First-principles data

Q: What does PBEsol give for CoCu₃Al₅ [P2/m] (under an applied pressure of 2 GPa)?
A: The volume per atom is 15 Å^3/atom.

Task: estimate the LDA result for manganese disulfide [Fd3̄m] (remark: doubtful: it includes the strain energy of another functional's geometry).
Answer: energy relative to the pyrite phase 107.8 meV atom⁻¹

Task: estimate the HSE06@PBE result for Na₆AsPO₈ [P23] (under an applied pressure of 5 GPa).
Answer: calculated smallest direct gap 5.616 eV

Task: estimate the WC result for BaPbTi₂O₆ [P4mm] (remark: doubtful: it relaxed to a cell whose proportions differ from the given one's by over 8%).
Answer: volume per atom 12 Å^3/atom

Q: What does PBE give for BaSrHfSnO₆ [Pmmm]?
A: The static relative permittivity is 67.

Q: What does LDA give for SiGe [P3m1] (biaxial ε∥ = +3%, (0001) plane)?
A: The elastic strain energy is 23.07 meV atom⁻¹ and the mean biaxial stress (tension positive) is 5.623 GPa.

Task: estimate the PET-OMAD-S (machine-learned potential) result for Sc3GaSi [Pm-3m] (remark: without LO-TO splitting).
Answer: highest phonon wavenumber at q = 0 (without LO–TO splitting) 487 cm⁻¹

Q: What does PBE give for GaVS₄ [Cmmm] (under an applied pressure of 12 GPa)?
A: The density of states within about 0.2 eV of the Fermi energy is 0.375 states/eV per atom.